First-principles data

| compound | symmetry | measured | functional | remark | result |
|---|---|---|---|---|---|
| K2FeVF6 | I4/mmm | - | r2SCAN+U | - | largest atomic magnetic moment 3.44 μB; Js 0.00 T; energetic preference for ferromagnetism over the lowest-lying alternative ordering -6 meV per magnetic atom |
| NiPd2F6 | P312 | - | r2SCAN+U | - | largest atomic magnetic moment 1.73 μB; Js 0.20 T; energetic preference for ferromagnetism over the lowest-lying alternative ordering -74 meV per magnetic atom |
| Cd2UF8 | I-42m | - | r2SCAN+U | the magnetic order is undecided | largest atomic magnetic moment 1.66 μB; Js 0.14 T; energetic preference for ferromagnetism over the lowest-lying alternative ordering 0.0 meV per magnetic atom |
| K2PtRuO6 | Imma | - | r2SCAN | - | largest atomic magnetic moment 1.14 μB; Js 0.00 T; absolute DOS spin polarization at EF 0.0 %; energetic preference for ferromagnetism over the lowest-lying alternative ordering -77.6 meV per magnetic atom |
| BaNi3FeO8 | C2/m | - | r2SCAN+U | - | largest atomic magnetic moment 3.98 μB; Js 0.00 T |
| Mg2VO3 | C2/m | - | r2SCAN | - | largest atomic magnetic moment 2.13 μB; Js 0.00 T; energetic preference for ferromagnetism over the lowest-lying alternative ordering -260 meV per magnetic atom |
| Cr3Hf2Ta2O12 | C2/m | - | PBE | - | largest atomic magnetic moment 2.96 μB; Js 0.00 T; energetic preference for ferromagnetism over the lowest-lying alternative ordering -22.9 meV per magnetic atom |
| Co3Ni4Cu | I4/mmm | - | r2SCAN | - | largest atomic magnetic moment 2.08 μB; Js 1.14 T; absolute DOS spin polarization at EF 63 %; energetic preference for ferromagnetism over the lowest-lying alternative ordering 92 meV per magnetic atom |
| Mn(OH)3 | P1 | - | r2SCAN+rVV10 | - | largest atomic magnetic moment 3.85 μB; Js 0.90 T |
| BaV2Sb2 | I4/mmm | - | r2SCAN+rVV10 | - | largest atomic magnetic moment 2.61 μB; Js 0.51 T; absolute DOS spin polarization at EF 99 %; energetic preference for ferromagnetism over the lowest-lying alternative ordering 5 meV per magnetic atom |
| Mn2Ni4SnGe | R-3m | - | r2SCAN | - | largest atomic magnetic moment 3.71 μB; Js 1.01 T; absolute DOS spin polarization at EF 24 %; energetic preference for ferromagnetism over the lowest-lying alternative ordering 15 meV per magnetic atom |
| Tl2Bi2MnSe5 | R-3m | - | r2SCAN+rVV10 | the magnetic order is undecided | largest atomic magnetic moment 4.44 μB; Js 0.00 T; absolute DOS spin polarization at EF 0.0 %; energetic preference for ferromagnetism over the lowest-lying alternative ordering -1 meV per magnetic atom |
| CuCrCl4 | P4/mmm | - | r2SCAN | - | largest atomic magnetic moment 2.69 μB; Js 0.00 T; energetic preference for ferromagnetism over the lowest-lying alternative ordering -36 meV per magnetic atom |
| LaNi4Rh | Cmmm | - | r2SCAN | - | largest atomic magnetic moment 0.62 μB; Js 0.29 T; absolute DOS spin polarization at EF 51 %; energetic preference for ferromagnetism over the lowest-lying alternative ordering 7 meV per magnetic atom |
| CaCuO2 | Cmmm | CaCuO2 (P4/mmm): ordered moment 0.51 μB (for Cu) | r2SCAN | - | largest atomic magnetic moment 0.51 μB; Js 0.00 T; energetic preference for ferromagnetism over the lowest-lying alternative ordering -108 meV per magnetic atom |
| CrRuP4 | P2/m | - | r2SCAN+rVV10 | - | largest atomic magnetic moment 2.08 μB; Js 0.00 T; energetic preference for ferromagnetism over the lowest-lying alternative ordering -162 meV per magnetic atom |